Computed values

* amorphous Ga2O3, O vacancy holding one H (charge 0; as H on metal; the missing O was bonded to 3 Ga; nearest metals Ga at 1.1 Å, Ga at 1.8 Å, Ga at 3.0 Å, Ga at 3.5 Å and Ga at 3.7 Å): LAK on r²SCAN geometries (remark: not checked against measurements; a learned potential made the glass; this form is never the stable one in HSE06) RMS field spread σB of the whole In, Ga and H EPR hyperfine pattern about its center of gravity 40.8 mT, overall ESR hyperfine broadening from In, Ga and H nuclei (standard deviation σ, single dominant nucleus excluded) 7.3 mT, spin-density participation ratio normalised to a cell of about 180 atoms 0.038
* hafnium dioxide (space group P2₁/c, #14), baddeleyite phase, a < b < c, β = 100°, equibiaxial tensile strain in the (100) plane, relaxed along the plane normal: HSE06 on r²SCAN geometries (remark: on a coarse k-mesh that may miss the band edges) Eg at σ_max(r2SCAN) 5.70 eV
* wurtzite GaN with Gd on 8.33% of the cation sites, (0001) film at +1% biaxial strain, one quasi-random Ga44Gd4N48 cell, lowest unconstrained path found for polarization reversal in 48 formula units: HSE06 on r²SCAN+rVV10 geometries (remark: 4f levels left out) theoretical bandgap energy (at the transition state) 2.82 eV
* gas-phase reaction TiHBr3 → TiBr2 + HBr: r²SCAN-D4//PBE0-D3(BJ) (remark: not checked against measurements) reaction enthalpy change, ΔH_rxn (298 K) 248.2 kJ/mol
* Si(110) surface with all other surface sites capped by H, reaction NH3(g) → NH2* + H* (dissociative adsorption) at two top atoms that surface each other across a trough (bare Si and bare Si), 1.25 nm² surface cell: rev-vdW-DF2//r²SCAN+rVV10 (remark: r2SCAN+rVV10 missed its lab check on barriers) activation energy with respect to the adsorbed reactant 0.17 eV, apparent barrier referenced to separated reactants -1.50 eV, reverse barrier 0.94 eV
* diffusion of the Si vacancy along the coincidence interface of tetragonal MoSi2(110) with N-terminated WC-type TaN(0001), 4:9 surface unit cells, twist angle 0.1°, in-plane strain in TaN of 2.8% and 2.5%: PBEsol (remark: the same calculation in r2SCAN missed its lab check; an idealized interface) barrier height for diffusive migration along [-111] 1.50 eV, Em (in-plane, ⊥ [-111]) 1.50 eV, lowest-direction migration energy relative to bulk 0.92 eV, migration barrier in the easiest direction minus the bulk's, plus the segregation energy -0.80 eV
* bare Mo(110) slab, C atom (bonded to O and 2 C, and to 2 Mo of the surface) of intact adsorbed acetylacetone (enol), areal coverage of 0.89 per square nanometer: RPBE ΔSCF on r²SCAN+rVV10 geometries (remark: its lab check passed, but had no case like this) EB(C 1s) (EF = 0, calibrated to one experimental line) 286.11 eV
* interstitial metal impurity, La, in hydrogenated amorphous Si with 10 at.% H, q = +1 e, averaged over the simulation cells: r2SCAN (remark: a learned potential made the glass; a saddle is unconfirmed) M_tot at the migration TS 0 Bohr magnetons, distance between La and the closest neighboring atom in the activated state of migration 2.59 angstrom, host strain energy at the saddle point of the hop 2.91 eV
* amorphous In-Ga oxide (In:Ga = 1:1), Ga atom (bonded to 4 O; to 5 O without the defect; 2.51 Å from the defect) at an O vacancy (charge +2; the missing O was bonded to 2 In and 1 Ga; nearest metals Ga at 2.5 Å, In at 2.5 Å, In at 2.6 Å, Ga at 2.7 Å and In at 3.4 Å): r2SCAN (remark: not checked against measurements; a learned potential made the glass; without the cell's charged background, about 0.2 eV higher per unit of positive charge; with the core hole its sign may differ) initial-state Ga 1s core-level binding energy shift relative to the Ga average in the defect-free film 0.60 eV, initial-state Ga 1s core-level shift (CLS) from the same atom's binding energy in the pristine structure 0.37 eV
* Na3Hg2 (space group P42/mnm), r2SCAN structure: HSE06 + Boltzmann transport with a constant mean free path (remark: not checked against measurements) transverse orbital magnetoresistance ratio averaged over three axes for field times mean free path of 100 T nm 5.8 %, transverse orbital magnetoresistance ratio averaged over three axes for field times mean free path of 1000 T nm 96 %, ordinary (orbital) longitudinal magnetoresistance averaged over three axes at a field–mean-free-path product of 100 T nm 3.3 %, ordinary (orbital) longitudinal magnetoresistance averaged over three axes at a field–mean-free-path product of 1000 T nm 34 %
* bare CoSi2(111), ending in a Si-Co-Si trilayer, surface Co atom (bonded to 7 Si, and to Hf of the adsorbate; 0.5 Å below the adsorbate-free surface's top heavy atom) beside intact adsorbed HfCl4, coverage 0.91 per nm²: r²SCAN ΔSCF on r²SCAN+rVV10 geometries (remark: its lab check passed, but had no case like this; at best metastable, as a reacted form is lower) Co 2p3/2 CLS relative to the substrate component 0.19 eV, Co 2p3/2 initial-state shift vs. the substrate line 0.31 eV, Co 2p3/2 core-level shift from the substrate line (final-state part only) -0.12 eV
* 4H-carborundum, (V(Si) + F(C)) complex, hexagonal C site plus cubic (k) Si site, M(q = 0) = 1 μ_B, M(q = -1) = 0 μ_B: HSE06 (0/−) acceptor level above the valence band 2.04 eV, (0/−) acceptor level below the conduction band 1.11 eV
* reaction Ti(NH3)(Cp)* → Ti(NH3)* + (Cp)* on N/Ti-terminated TiN(100): harmonic transition-state theory on optB88-vdW//rev-vdW-DF2 (remark: the same calculation in rev-vdW-DF2 missed its lab check on barriers) log10 k_fwd (s⁻¹) at 200 °C -6.2, log10 k_fwd (s⁻¹) at 300 °C -2.7, log10 k_fwd (s⁻¹) at 400 °C -0.3, lg(k_rev/s⁻¹) at 300 °C, site-normalised, unit coverages 10.0
* two-atom system of uncharged Sr and Ru in free space, lowest electronic state found, relative to the separated-atom limit: scalar-relativistic CCSD(T) (remark: not checked against measurements) two-body interaction energy at 0.45 Å separation 3433.7 eV, two-body interaction energy at 0.5 Å separation 2457.3 eV, two-body interaction energy at 0.6 Å separation 1368.2 eV, two-body interaction energy at 0.7 Å separation 821.5 eV, two-body interaction energy at 0.8 Å separation 505.6 eV, two-body interaction energy at 0.9 Å separation 308.6 eV
* osmium (space group P6₃/mmc, #194), migration of the oxygen interstitial, slowest diffusion direction, parallel to the (001) plane: r²SCAN+rVV10 + harmonic transition-state theory on rescaled r²SCAN geometries and vibrations (remark: the same calculation in r2SCAN missed its lab check on diffusivities; most of the impurity would be trapped at vacancies, so a measured diffusivity would be lower; reaching this path from the most stable site may cost more) log₁₀[D(100 °C)/(m² s⁻¹)] -37.4, log₁₀[D(400 °C)/(m² s⁻¹)] -23.5, log₁₀[D(800 °C)/(m² s⁻¹)] -17.0, activation energy for diffusion from the Arrhenius slope at 400 °C 2.32 eV, log₁₀[D₀/(m² s⁻¹)] at 400 °C -6.1
* gas-phase dissociation GaMe(SiMe3) → Ga(SiMe3) + CH3: ωB97M-V//ωB97X-D3(BJ) (remark: not checked against measurements) ΔE_diss(0 K) 1.80 eV